DFT results

When Sn on Ga's site next to a vacancy of Ga in wurtzite GaN (P63mc) (charge -1, spin 1/2, about C1 symmetry, nucleus: Ga with 4 N at 1.92 to 1.95 Å, 1.93 Å from the atom with the most spin) is calculated with PBEsol on HSE06 geometries (remark: the isotropic part lacks core polarization), the isotropic ⁶⁹Ga hyperfine coupling a is -74.9 MHz and the axial ⁶⁹Ga hyperfine coupling b (A∥ = a + 2b) is 2.88 MHz.